Calculated properties

Ag4 Ge3 Sn1 Sr2 in P4̄m2, #115, neutral vacancy on the Ag sublattice (VAg) (site 2 of 3), 30-atom supercell, referenced to the pure elements
functional: PET-OMat-S (machine-learned potential)
E_f: 1.1 eV

Al1 Co2 Ir2 Mg1 Ti2 in P4̄m2, #115, neutral Co-on-Mg antisite defect (CoMg), 32-atom supercell, referenced to the pure elements
functional: SevenNet-l3i5 (machine-learned potential)
E_f: 1.2 eV

Ba5 Bi1 Ge2 in I4/mcm, #140, neutral vacancy on the Ba sublattice (VBa) (8-fold site), 32-atom supercell, referenced to the pure elements
functional: HSE06
remark: doubtful: it includes the strain energy of another functional's geometry
E_f: 1.2 eV

Co1 Mo1 Ni2 in I4/mmm, #139, neutral vacancy on the Co sublattice (VCo), 36-atom supercell, referenced to the pure elements
functional: MACE-MPA-0 (machine-learned potential)
E_f: 1.2 eV

filled skutterudite ThFe₄P₁₂, neutral Fe-on-P antisite defect (FeP), 34-atom supercell, referenced to the pure elements
functional: HSE06
remark: doubtful: it includes the strain energy of another functional's geometry
E_f: 3.5 eV

Ga6NP5 in C222, neutral Ga vacancy (next to 1 N), 24-atom cell, from the pure elements
functional: PBEsol
E_f: 3.8 eV

SnPt2SSe5 in P3m1, neutral Pt vacancy (next to 3 S and 3 Se), 36-atom cell, from the pure elements
functional: LDA
remark: doubtful: it includes the strain energy of another functional's geometry
E_f: 3.8 eV

Pt1 S1 Se1 in P3̄m1, #164, neutral vacancy on the Se sublattice (VSe), 24-atom supercell, referenced to the pure elements
functional: PET-OMat-S (machine-learned potential)
remark: doubtful: it includes the strain energy of another functional's geometry
E_f: 1.6 eV

Cd3Zn4S7 in Cm, neutral Zn vacancy (site 2 of 4), 28-atom cell, from the pure elements
functional: r2SCAN+D3(BJ)
E_f: 4.6 eV

Sc4PdGa3 in Pmm2, neutral C interstitial, 32-atom cell, from the pure elements
functional: HSE06
remark: doubtful: it includes the strain energy of another functional's geometry
E_f: -0.1 eV

Cu4 S3 Tl1 in P4/mmm, #123, neutral vacancy on the S sublattice (VS) (8-fold site), 32-atom supercell, referenced to the pure elements
functional: PBEsol
E_f: 2.1 eV

Cs2 S3 Te1 Y2 in P3m1, #156, neutral native Cs interstitial (Csᵢ), 32-atom supercell, referenced to the pure elements
functional: r²SCAN
E_f: 3.2 eV

Ba2 Bi2 S5 in C2/m, #12, neutral vacancy on the S sublattice (VS) (site 2 of 3), 36-atom supercell, referenced to the pure elements
functional: r²SCAN
E_f: 2.6 eV

TiTaNbIr in F-43m, neutral Ta vacancy, 32-atom cell, from the pure elements
functional: r2SCAN-L
remark: doubtful: it includes the strain energy of another functional's geometry
E_f: 2.8 eV

TiMo3S6Se2 in Pmm2, neutral Mo-on-Ti antisite, 48-atom cell, from the pure elements
functional: LDA
remark: doubtful: it includes the strain energy of another functional's geometry
E_f: 0.6 eV

Al1 As2 Ga5 N4 in Cm, #8, neutral vacancy on the As sublattice (VAs) (next to 2 Al and 2 Ga), 36-atom supercell, referenced to the pure elements
functional: AM05
remark: doubtful: it includes the strain energy of another functional's geometry
E_f: 0.2 eV

GaAl5P3Sb3 in Pmm2, neutral P-on-Al antisite (next to 4 P), 24-atom cell, from the pure elements
functional: rev-vdW-DF2
remark: doubtful: it includes the strain energy of another functional's geometry
E_f: 2.8 eV

Hf4 Nb1 Zn5 in P4/mmm, #123, neutral vacancy on the Zn sublattice (VZn) (site 3 of 3), 40-atom supercell, referenced to the pure elements
functional: PET-OMAD-S (machine-learned potential)
E_f: 1.7 eV

Ag1 F1 Ni1 O4 S1 in P1̄, #2, neutral Ni-on-S antisite defect (NiS), 32-atom supercell, referenced to the pure elements
functional: PBEsol
E_f: 4.3 eV

In4Al3P4As3 in P1, neutral P-on-In antisite (site 4 of 4), 28-atom cell, from the pure elements
functional: rMS-RPBEl
remark: doubtful: it includes the strain energy of another functional's geometry
E_f: 2.3 eV

Ca2 Cu3 Ge4 Zn1 in P4̄m2, #115, neutral Cu-on-Ge antisite defect (CuGe) (site 2 of 3), 30-atom supercell, referenced to the pure elements
functional: PET-OMat-S (machine-learned potential)
E_f: 0.3 eV

Au1 In1 in P2₁/m, #11, neutral vacancy on the Au sublattice (VAu), gold-rich, 24 atoms/cell
functional: r²SCAN
E_f: 0.9 eV

Sr2NiCuAs2 in P-6m2, neutral As vacancy (next to 3 Ni), 24-atom cell, from the pure elements
functional: MACE-MPA-0 (machine-learned potential)
E_f: 3.3 eV

As1 Bi1 Ca2 in P4/mmm, #123, neutral native Bi interstitial (Biᵢ), 32-atom supercell, referenced to the pure elements
functional: PBEsol
remark: doubtful
E_f: 2.3 eV